tetragonal TlSe (No. 140) by G0W0 with spin-orbit coupling → calculated band gap 0.69 eV; vs experimental value: band gap = 0.74 eV (298 K)
CaB2C6 (No. 42) by phonons at Γ and the response to a field (r²SCAN+rVV10) → static relative permittivity supplied to AMSET 14.1, effective polar phonon frequency in energy units 40 meV
Mg3ZnTe4 (No. 215) by HSE → V/N 32.5 Å³ per atom
Sr3Cu4Ge4 (No. 71) by r²SCAN → intrinsic resistivity at 300 K 31.7 μΩ cm